HfZrTi2O8 (space group Imm2, No. 44)
functional: DFT-PBEsol
remark: doubtful: the cell and its end members may not have kept one structure
enthalpy of mixing ΔH_mix from the I41md end members ZrTiO4 and HfTiO4: 0.831 meV per atom